{"formula": "H(ads) on Mo(110) with an existing CH2CHCH2 coverage of 2.7 nm⁻²", "case": "cell cross-section 1.12 nm^2", "xc": "r2SCAN+rVV10//rev-vdW-DF2", "remark": "the same calculation in rev-vdW-DF2 missed its lab check on clean surfaces", "formation energy w.r.t. H2 gas [eV]": -0.82, "coverage-induced change in adsorption energy from the clean surface (positive if weaker) [eV]": -0.01}
{"formula": "polar orthorhombic (Pca21) ZrO2 with Sr on 3.12% of the cation sites and compensating vacancies on 1.56% of the O sites", "case": "(001) film at +2% biaxial strain, one quasi-random Zr31SrO63 cell, uniform polarization reversal through the tetragonal structure", "xc": "LDA", "remark": "not checked against measurements; the tetragonal structure is no minimum here, so the path may pass by others", "E_reversed − E_initial (dopants fixed in place) [meV per formula unit]": 17.9, "c-axis spontaneous polarization, half the polarization change on switching [μC/cm2]": 45.2}